Task: estimate the DFT-PBEsol result for an Au interstitial defect (Au<sub>i</sub>) in β-silicon nitride (q = +1).
Answer: radial distance R of the 3 nearest N atoms from Au 2.36 Å and Au–N bond-stretching force constant (3 nearest N neighbours) 1.9 eV/Å²